TaW4Ru (Cmm2)
functional: vdW-DF
density of states within about 0.2 eV of the Fermi level: 0.825 states/eV per atom

calcium hafnium vanadium antimonide (Ca2HfVSb4) (P2/m)
functional: HSE06
density of states within about 0.2 eV of the Fermi level: 0.228 states/eV per atom
spin polarisation near the Fermi level: 15.60 %
largest spin moment on one atom: 2.190 μB

La-Sc compound La4Sc (R-3m), at 1 GPa
functional: PBEsol
density of states within about 0.2 eV of the Fermi level: 1.662 states/eV per atom

Pt-Rh-Cu compound Pt2RhCu5 (I4/mmm)
functional: r2SCAN
density of states within about 0.2 eV of the Fermi level: 0.813 states/eV per atom

CoSi (Pnma)
functional: PBEsol
density of states within about 0.2 eV of the Fermi level: 0.607 states/eV per atom

δ′-NTi2, (001) plane strained biaxially by +2%, remaining dimensions unchanged
functional: HSE06
density of states within about 0.2 eV of the Fermi level: 0.283 states/eV per atom
energy relative to the unstrained cell: 16.34 meV/atom
mean in-plane stress, positive in tension: 10.01 GPa

Co-Fe compound Co2Fe3 (C2/m)
functional: LDA
density of states within about 0.2 eV of the Fermi level: 0.959 states/eV per atom
spin polarisation near the Fermi level: -54.33 %
largest spin moment on one atom: 2.528 μB

Fe-Pt-Ni compound FePt2Ni (P4/mmm), biaxial ε∥ = +1%, (001) plane
functional: r²SCAN+rVV10
density of states within about 0.2 eV of the Fermi level: 0.601 states/eV per atom
mean Fermi velocity: 4.212 10⁵ m/s
spin polarisation near the Fermi level: -56.17 %
largest spin moment on one atom: 3.452 μB